Simulation summary

According to r²SCAN+rVV10, v_{O}[0] (site 1 of 3) in CrO3 (chromium trioxide) [Ama2] (32-atom cell) has a theoretical widest gap near the Fermi level of 1.092 eV and a theoretical gap between filled and empty levels of 0.556 eV. In the lab, undoped CrO3 (Ama2) shows a band gap of 2.0 eV.
At the DFT (PBE) level, the (100) face of E-phase TiNiSi (12.3 Å film) shows a work function of 4.69 eV.
At the rev-vdW-DF2 level, a sheet of Mo2S3Se [P2_1/m] (2 layers) shows a hole mass (harmonic mean over directions) of 1.038 m_e.
According to MACE-MPA-0 (machine-learned potential), HfVO4 [P-421m] has a bulk modulus of 205 GPa.
According to SevenNet-l3i5 (machine-learned potential), the (110) face of ZnO (zinc oxide) [F-43m] (11.3 Å film) has a surface energy of 0.89 J/m².
At the r2SCAN meta-GGA level, TaNbW2O8 [Cmm2] shows a volume of 11.5 Å³ per atom.
At the DFT (PBE) level, the (001) face of FeGa3 (iron trigallide) [P4_2/mnm] (9.9 Å film) (remark: doubtful) shows a work function of 4.47 eV.
According to r²SCAN+rVV10, a sheet of WS2 (tungsten disulfide) [P6_3/mmc] (1 layer) has a cleavage energy of 0.37 J/m².
According to PET-OMat-S (machine-learned potential), LiNiAl2 [Fm-3m] has an energy of formation of -0.48 eV per atom.
At the DFT (PBEsol) level, In3Al2GaN6 [Cm] shows a shortest distance between two atoms of 1.864 Å.
At the MACE-MPA-0 (machine-learned potential) level, K2Y2SO3 [Pm] shows an energy of formation of -2.56 eV per atom.
According to PET-MAD-S 1.6+D3(BJ) (machine-learned potential), CsRbSnF6 [P3m1] has an energy of formation of -3.05 eV per atom.